Calculated properties

B-type yttrium sesquioxide (+0.75% uniaxial deformation along [100]) was studied in hybrid DFT (HSE06), where its longest Y bond length in the first coordination shell equals 2.731 Å and its average transverse strain equals -0.209 %.
Na2AcYS4 [P2/m, No. 10] (P = 4.5 GPa) was studied in hybrid DFT (HSE06), where its longest Y bond length in the first coordination shell equals 2.760 Å and its volume strain εV equals -8.761 %.
YBS3 [C2/m, No. 12] (+2.25% biaxial strain parallel to (001)) was studied in hybrid DFT (HSE06), where its longest Y bond length in the first coordination shell equals 3.027 Å and its strain along the (001) plane normal equals -2.073 %.